Calculated properties

Sr2NiZnN [P4/mmm, No. 123] was studied in hybrid DFT (HSE06), where its calculated energy band gap equals 0.00 eV.
Rb2NaKH4 [Cmmm] was studied in DFT-PBEsol, where its volume equals 22.3 A^3/atom.